Calculated properties

We ran CCSD(T)//ωB97X-D3(BJ) on the gas-phase dissociative electron attachment e⁻ + FeOBr → FeBr⁻ + O (remark: not checked against measurements; some of this molecule's thresholds have a large triples correction) and found that its thermodynamic energy threshold E_thr at 0 K is 3.13 eV.
When the gas-phase dissociative electron attachment e⁻ + SnMe3(OH) → SnMe2(OH) + CH3⁻ is calculated with ωB97M-V//ωB97X-D3(BJ) (remark: not checked against measurements), the thermodynamic energy threshold E_thr at 0 K is 2.88 eV.
When the gas-phase dissociative ionization e⁻ + AsF3 → AsF2⁺ + F + 2 e⁻ is calculated with r2SCAN-D4//ωB97X-D3(BJ) (remark: not checked against measurements), the thermodynamic energy threshold E_thr at 0 K is 14.11 eV.
We ran ωB97M-V//ωB97X-D3(BJ) on the gas-phase ion-pair formation e⁻ + TiEtCl → TiCl⁻ + C2H5⁺ + e⁻ (remark: not checked against measurements) and found that its thermodynamic energy threshold E_thr at 0 K is 9.37 eV.
When the gas-phase dissociative ionization e⁻ + Fe(C4H6)(CO) → Fe(CO)⁺ + 1,3-C4H6 + 2 e⁻ (ligand: butadiene) is calculated with ωB97M-V//ωB97X-D3(BJ) (remark: not checked against measurements; spin-contaminated), the thermodynamic energy threshold E_thr at 0 K is 8.63 eV.
We ran CCSD(T)//ωB97X-D3(BJ) on the electron-induced loss of a singly charged chlorine cation from gas-phase CH2Cl leaving neutral CH2 and 2 free electrons (remark: not checked against measurements) and found that its thermodynamic energy threshold E_thr at 0 K is 16.89 eV.
When the ionizing electron–Ti(SiH3)Cl3 collision in the gas phase that yields the TiCl3 cation, a neutral SiH3 fragment and 2 free electrons is calculated with ωB97M-V//ωB97X-D3(BJ) (remark: not checked against measurements), the thermodynamic energy threshold E_thr at 0 K is 10.77 eV.
When the gas-phase dissociative ionization e⁻ + MoOCl(NEtMe) → MoCl(NEtMe)⁺ (rearranged) + O + 2 e⁻ is calculated with r2SCAN-D4//ωB97X-D3(BJ) (remark: not checked against measurements; a ground state's spin is unsure), the thermodynamic energy threshold E_thr at 0 K is 13.24 eV.
We ran B2GP-PLYP-D3(BJ)//ωB97X-D3(BJ) on the gas-phase dissociative electron attachment e⁻ + Zn(SMe)2 → Zn(SMe)⁻ + SMe (remark: not checked against measurements) and found that its thermodynamic energy threshold E_thr at 0 K is 1.62 eV.
When the gas-phase dissociative electron attachment e⁻ + InCl2(NMe2) → InCl2⁻ + NMe2 is calculated with ωB97M-V//ωB97X-D3(BJ) (remark: not checked against measurements), the thermodynamic energy threshold E_thr at 0 K is -0.94 eV.
We ran B2GP-PLYP-D3(BJ)//ωB97X-D3(BJ) on the gas-phase dissociative electron attachment e⁻ + TeH(iPr) → TeH⁻ + iPr (remark: not checked against measurements) and found that its thermodynamic energy threshold E_thr at 0 K is 0.09 eV.
When dissociative electron ionisation of an isolated WSF2 molecule into WSF⁺, atomic fluorine and 2 outgoing electrons is calculated with ωB97M-V//ωB97X-D3(BJ) (remark: not checked against measurements), the thermodynamic energy threshold E_thr at 0 K is 14.60 eV.
When the gas-phase dissociative electron attachment e⁻ + SnCl2(OiPr) → SnCl(OiPr)⁻ + Cl is calculated with PBE0-D3(BJ)//ωB97X-D3(BJ) (remark: not checked against measurements), the thermodynamic energy threshold E_thr at 0 K is 0.76 eV.
We ran PBE0-D3(BJ)//ωB97X-D3(BJ) on the gas-phase dissociative electron attachment e⁻ + Rh(Me-amd)(C2H4)2 → Rh(C2H4)2 + Me-amd⁻ (Me-amd: N,N'-dimethylacetamidinato) (remark: not checked against measurements) and found that its thermodynamic energy threshold E_thr at 0 K is 1.56 eV.
We ran ωB97M-V//ωB97X-D3(BJ) on the gas-phase dissociative electron attachment e⁻ + SbF5 → SbF4⁻ + F (remark: not checked against measurements; unsure, as CCSD(T) disagrees) and found that its thermodynamic energy threshold E_thr at 0 K is -0.54 eV.
We ran PBE0-D3(BJ)//ωB97X-D3(BJ) on the gas-phase ion-pair formation e⁻ + PtMe3(OH) → PtMe3⁺ + OH⁻ + e⁻ (remark: not checked against measurements) and found that its thermodynamic energy threshold E_thr at 0 K is 7.92 eV.